First-principles data

Q: What does r2SCAN+rVV10 give for Hf(NMe2)4 adsorbed on AlN(0001), with three F for every four top Al atoms (coverage 1.00 × 10¹⁴ cm⁻², molecular state) (remark: partly dissociated, with a bond stretched by over 18%; the slab has an unscreened polarization field; a bond of the surface opens)?
A: The minimum Hf-F distance between adsorbate Hf and surface F is 2.15 angstrom, the minimum N-Al distance between adsorbate N and surface Al is 2.00 angstrom, the largest-magnitude change in Hf-N bond length on adsorption (signed) is 0.376 angstrom, the largest-magnitude change in C-N bond length on adsorption (signed) is 0.055 angstrom and the largest-magnitude change in C-H bond length on adsorption (signed) is -0.013 angstrom.